Simulation summary

| Compound | Case | Method | Remark | Result |
|---|---|---|---|---|
| Al(iPr-amd) adsorbed on Cu(111) | iPr-amd: N,N'-diisopropylacetamidinate | rev-vdW-DF2 | this method missed its lab check | formation energy taking Al(s), CH4(g), NH3(g) and H2(g) as the reference states 4.45 eV |
| an N vacancy near the interface of SiO2 on the polar faces of GaN | 5.9 Å into the GaN from interface 2, the N face, (000-1), of GaN against SiO2, at a site bonded to 4 Ga, Fermi level at the VBM of GaN, against N2 molecules | HISS | one site in one model; not converged with the cell's size; an unsure charge correction; not checked against measurements | E^f (q = +3) -0.88 eV |
| CHCC* on ScSi(010) (Sc/Si termination, cell with c < a < b) | - | r²SCAN+rVV10//rev-vdW-DF2 | the same calculation in rev-vdW-DF2 missed its lab check; the program warned about an electronic state | energy of formation from CH4(g) and H2(g) 4.70 eV |
| Ta(CH3)Cl2(ads) on Al3Ta(110) with Al termination | - | optB88-vdW//rev-vdW-DF2 | the same calculation in rev-vdW-DF2 missed its lab check | formation energy taking Ta(s), CH4(g), HCl(g) and H2(g) as the reference states -2.25 eV |